r2SCAN+rVV10 gives a lone Ge adatom on free-standing phosphorene-like (puckered) monolayer GeSe (remark: such values missed their lab check) an E(+2/+1) - E_VBM of -0.17 eV, an E_CBM - E(+2/+1) of 1.78 eV and a (+2/+1) transition level referenced to vacuum of -5.16 eV.

HSE predicts that the Cu interstitial (Cu_i) in macedonite (PbTiO3) (remark: a lower state may be missing; less sure for a partly filled d or f shell; a charge may not be stable; the host's gap is unsure; this method missed its lab check) has an E(+3/+2) - E_VBM of 0.22 eV and an E_CBM - E(+3/+2) of 2.92 eV.

DD-RSH-CAM gives a B dopant on a Si site (B_Si) in zircon-type HfSiO4 (remark: the carriers may be the host's own; a charge may not be stable; this method missed its lab check) an E(+2/+1) - E_VBM of 1.51 eV, an E_CBM - E(+2/+1) of 7.35 eV, an E(+1/0) - E_VBM of 2.13 eV and an E_CBM - E(+1/0) of 6.73 eV.

HISS predicts that the vacancy–Ca complex (V_N–Ca_Ga) in wurtzite GaN (P6_3mc, No. 186) (spin-polarized, total moment 1 μB at charge state +1 and 0 μB at charge state 0) (remark: this method missed its lab check) has an E(+1/0) - E_VBM of 1.37 eV and an E_CBM - E(+1/0) of 2.69 eV.

dielectric-dependent range-separated hybrid r2SCAN predicts that O adatom on a freestanding GaS monolayer (remark: the same atoms are lower as another defect; such values missed their lab check) has an E(0/-1) - E_VBM of 3.97 eV, an E_CBM - E(0/-1) of 0.32 eV and a (0/-1) transition level referenced to vacuum of -3.36 eV.

DD-r2SCAN predicts that the H–B complex (H_i–B_Si) in alpha-quartz SiO2 (spin-polarized, total moment 1 μB at charge state -1 and 0 μB at charge state -2) (remark: one charge is never the lowest (negative U); it has rearranged away from the named sites; the pair isn't bound at some charges) has an E(-1/-2) - E_VBM of 7.41 eV and an E_CBM - E(-1/-2) of 3.17 eV.

r2SCAN with HSE06 band edges gives Cu on Si's site in Si2ON2 (Cmc21) (remark: less sure for a partly filled d or f shell; the host's gap may be too narrow; this method missed its lab check) an E(+1/0) - E_VBM of 0.49 eV, an E_CBM - E(+1/0) of 6.12 eV, an E(0/-1) - E_VBM of 1.68 eV, an E_CBM - E(0/-1) of 4.94 eV, an E(-1/-2) - E_VBM of 3.14 eV and an E_CBM - E(-1/-2) of 3.48 eV.

HISS predicts that an As dopant on an O site (As_O) in monoclinic HfO2 (P2_1/c, No. 14) (at the O site with 4 Hf neighbors (average distance 2.20 Å), spin moment 1 μB in the +4 charge state and 0 μB in the +3 charge state) (remark: it has rearranged away from the named sites; one charge is never the lowest (negative U); an unsure charge correction; this method missed its lab check) has an E(+4/+3) - E_VBM of 1.96 eV and an E_CBM - E(+4/+3) of 4.61 eV.